1. MgAl10O16 (space group Cm): HSE strength of the strongest infrared line in HSE06 1394 km/mol per formula unit, strength per volume of all the infrared lines in HSE06 83.09 km/mol per Å³, share of the strongest infrared line in the strength of all, in HSE06 7 %, highest vibration at Γ, without the longitudinal shift, in HSE06 913 cm⁻¹
2. orthorhombic CuTi$_2$N (space group Cmcm, #63), point defect V$_\text{N}^{×}$, N-rich: r²SCAN formation energy 4.42 eV
3. NiGeTeO6 (space group P-31c): r2SCAN+U+rVV10 elongation of the equilibrium shape 1, flatness of the equilibrium shape 1.6, mean surface energy of the equilibrium shape 1.38 J/m², formation energy of a 5 nm particle -1.321 eV per atom
4. orthorhombic In$_5$Au$_3$La$_2$ (100) (space group Cmc2$_1$, #36): r²SCAN adsorption energy of whole NH3 in r2SCAN -1.05 eV